Calculated properties

rhombohedral YOF (space group R-3m), As on O's site
functional: r²SCAN with HSE06 band edges
remark: the host's gap may be too narrow; this method missed its lab check
transition level above valence band (+3/+1): 3.00 eV
transition level below conduction band (+3/+1): 3.64 eV

MgSe₂Zn (space group P4̄m2), boron substitutional on zinc, ordered alloy
functional: DD-RSH-CAM
remark: this method missed its lab check
transition level above valence band (+1/-1): 3.38 eV
transition level below conduction band (+1/-1): 0.37 eV

BN (space group F-43m), Fe on B's site, net spin 0 μB at charge +1 and 1 μB at charge 0, in a metastable form at charge 0
functional: HSE
remark: a lower electronic state was found
transition level above valence band (+1/0): 1.99 eV
transition level below conduction band (+1/0): 3.80 eV

4H-carborundum, defect pair of a hydrogen interstitial and a silicon-on-carbon antisite defect, lowest-energy configuration for each charge state
functional: DD-r²SCAN
remark: not checked against measurements
transition level above valence band (+1/-1): 1.97 eV
pressure coefficient of the transition level's height above the valence band (+1/-1): 8 meV/GPa
pressure coefficient of the transition level's depth below the conduction band (+1/-1): -5 meV/GPa

trigonal lithium metaniobate, nickel substitutional on niobium
functional: HSE
remark: less sure for a partly filled d or f shell; a charge may not be stable; an unsure finite-size correction; the host's gap is unsure; this method missed its lab check
transition level above valence band (-3/-5): 4.86 eV
transition level below conduction band (-3/-5): 0.27 eV

Al2SbAs (space group P-4m2), H on As's site, an ordered alloy
functional: DD-RSH-CAM
remark: spin-orbit coupling matters here, and is left out; a lower state may be missing
transition level above valence band (+2/0): 0.41 eV
transition level below conduction band (+2/0): 1.01 eV

zinc-blende AlP (space group F-43m), Li on Al's site
functional: r²SCAN with HSE06 band edges + a polaron self-interaction correction
remark: may be too deep
transition level above valence band (-1/-2): 1.20 eV
transition level below conduction band (-1/-2): 1.08 eV

wurtzite cadmium(II) selenide, fluorine interstitial
functional: r²SCAN+rVV10 with HSE06 band edges
remark: a lower state may be missing; spin-orbit coupling matters here, and is left out
transition level above valence band (+1/-1): 0.24 eV
transition level below conduction band (+1/-1): 1.34 eV

β-gallium sesquioxide (space group C2/m), selenium substitutional on oxygen, 4-fold Ga-coordinated O site, mean distance 2.01 Å, total magnetic moment 0 μB for q = +4 and 1 μB for q = +3, metastable configuration for q = +3
functional: r²SCAN
remark: it has rearranged away from the named sites; one charge is never the lowest (negative U); an unsure charge correction; this method missed its lab check
transition level above valence band (+4/+3): 1.28 eV
transition level below conduction band (+4/+3): 1.74 eV

substitutional defect As_Se in an unsupported 1T-SnSe₂ sheet one monolayer thick
functional: r²SCAN+rVV10 + spin-orbit coupling
remark: one charge is never the lowest in HSE06 (negative U); such values missed their lab check
transition level above valence band (0/-1): 0.55 eV
transition level below conduction band (0/-1): 0.53 eV
transition level relative to the vacuum level (0/-1): -5.74 eV

orthorhombic diantimony triselenide (space group Pnma), nitrogen substitutional on selenium, at the 4c position, 3 × Sb at ⟨d⟩ = 2.87 Å
functional: r²SCAN+rVV10 with HSE06 band edges
remark: a charge may not be stable; this method missed its lab check
transition level above valence band (+4/+1): 0.15 eV
transition level below conduction band (+4/+1): 1.26 eV

Y₃Al₅O₁₂ garnet, cerium substitutional on yttrium
functional: DD-RSH-CAM
remark: a charge may not be stable; less sure for a partly filled d or f shell; the carriers may be the host's own; the host's gap may be too wide; not checked against measurements
transition level above valence band (0/-1): 7.48 eV
transition level below conduction band (0/-1): 0.60 eV

zinc telluride (ZnTe), silver interstitial
functional: G0W0 from r²SCAN + r²SCAN+rVV10 relaxation energies
remark: a lower state may be missing; the guest may have taken a host atom's site; spin-orbit coupling matters here, and is left out; less sure for a partly filled d or f shell; not converged with the cell's size; not checked against measurements
transition level above valence band (+1/-1): 2.13 eV

gallium monophosphide (GaP), defect pair of a tellurium substitutional on phosphorus and a silicon substitutional on gallium, lowest-energy configuration for each charge state
functional: DD-r²SCAN
remark: the pair may not be bound; not checked against measurements
transition level above valence band (+2/0): 1.51 eV
pressure coefficient of the transition level's height above the valence band (+2/0): -7 meV/GPa
pressure coefficient of the transition level's depth below the conduction band (+2/0): -11 meV/GPa

diarsenic triselenide (As₂Se₃) (space group C2/m), niobium substitutional on arsenic, Wyckoff position 4i, 6-fold coordinated by Se, average bond length 2.68 Å
functional: HSE
remark: less sure for a partly filled d or f shell; a charge may not be stable; this method missed its lab check
transition level above valence band (-1/-2): 0.92 eV
transition level below conduction band (-1/-2): 0.10 eV

beta-trisilicon tetranitride, defect pair of a silicon-on-nitrogen antisite defect and a boron substitutional on silicon, 3-fold Si-coordinated N site, mean distance 1.74 Å, total magnetic moment 1 μB for q = -1 and 0 μB for q = -2, metastable configuration for q = -1
functional: DD-r²SCAN
remark: one charge is never the lowest (negative U); the same atoms are lower as another defect
transition level above valence band (-1/-2): 4.23 eV
transition level below conduction band (-1/-2): 2.72 eV

AlInP₂ (space group P4̄m2), niobium substitutional on indium
functional: DD-RSH-CAM
remark: less sure for a partly filled d or f shell; a charge may not be stable
transition level above valence band (+2/+1): 0.16 eV
transition level below conduction band (+2/+1): 2.22 eV

Al₈As₇Sb (space group F4̄3m), ruthenium interstitial, ordered alloy
functional: DD-RSH-CAM
remark: a lower state may be missing; less sure for a partly filled d or f shell; this method missed its lab check
transition level above valence band (+1/0): 0.73 eV
transition level below conduction band (+1/0): 1.05 eV

monoclinic hafnium(IV) oxide, defect pair of a lanthanum substitutional on hafnium and a carbon substitutional on oxygen, O site with Hf coordination number 4 and average bond distance 2.20 Å, supercell moment 1 μB for charge 0, 0 μB for charge -1
functional: HISS
remark: this method missed its lab check
transition level above valence band (0/-1): 3.87 eV
transition level below conduction band (0/-1): 2.70 eV

added Mo atom in a-Al₃O₃N, averaged over the lowest-energy site in each cell
functional: r²SCAN+rVV10 on r²SCAN geometries
remark: not checked against measurements; a learned potential made the glass
transition level above valence band (+4/+2): 0.89 eV
transition level above valence band (+2/+1): 2.05 eV
transition level above valence band (+1/0): 2.74 eV

MgO (space group Fm-3m), vacancy of Mg, net spin 4 μB at charge +2 and 3 μB at charge +1
functional: DD-r²SCAN
remark: the spin is unsure
transition level above valence band (+2/+1): 1.12 eV
transition level below conduction band (+2/+1): 7.51 eV

alpha-aluminum(III) oxide, defect pair of an oxygen monovacancy and a magnesium substitutional on aluminum, N↑ − N↓ equivalent to 1 μB at q = 0 and 0 μB at q = -1
functional: r²SCAN
remark: this method missed its lab check
transition level above valence band (0/-1): 3.92 eV
transition level below conduction band (0/-1): 3.23 eV

cubic boron monoarsenide (space group F4̄3m), antimony substitutional on boron, N↑ − N↓ equivalent to 1 μB at q = +1 and 0 μB at q = 0
functional: HSE
transition level above valence band (+1/0): 1.34 eV
transition level below conduction band (+1/0): 0.49 eV

added Mo atom in a-Y₂O₃, averaged over the lowest-energy site in each cell
functional: r²SCAN
remark: not checked against measurements; a learned potential made the glass; charge or spin leaves the guest in some cells
transition level above valence band (+1/0): 3.50 eV